We ran r2SCAN with HSE06 band edges on Ge on S's site in zinc-blende CdS [F-43m] (remark: a further charge may be stable) and found that its maximum stable charge state, q$_{max}$ is 4 e and its lower limit of the stable charge states is -1 e.